Simulation summary

Formula  Case  Functional  Remark  Mean H-N ICOHP (added H bonded to 1 N) [eV]  Mean H-N bond order ICOBI (added H bonded to 1 N)
rearranged clean β-Si$_{3}$N$_{4}$(0001) + 12.0 H(ads) per nm²  1.50 nm^2 surface supercell  r²SCAN+rVV10  a rebuilt layer, which a real surface needn't reach; from a provisional projection  -8.72  0.86